DFT results

Formula; Case; Theory; Remark; Result
pseudomorphic Al0.25Ga0.75As layer on a GaAs(001) substrate; "Ga atom (bonded to 4 As at 2.46 Å; 0.7 Å into the Al0.25Ga0.75As from the interface) in a stack"; HSE06 ΔSCF; "atoms' shifts narrowly missed their lab check; one small model of the interface; the alloy is an ordered stand-in; includes this model's interface dipole"; Ga 2p chemical shift from the average binding energy in the bulk-like region of the GaAs 0.03 eV
a-In–Ga–Zn–O with cation ratio In:Ga:Zn = 4:1:1; "Zn atom (bonded to 4 O; 3.67 Å from the defect) at an O vacancy (charge +2; the missing O was bonded to 3 In and 1 Ga; nearest metals Ga at 1.6 Å, In at 2.1 Å, In at 2.5 Å, In at 2.8 Å and In at 3.3 Å)"; HSE06 on r2SCAN geometries; "such values missed their lab check; a learned potential made the glass"; ⁶⁷Zn C_Q 26.0 MHz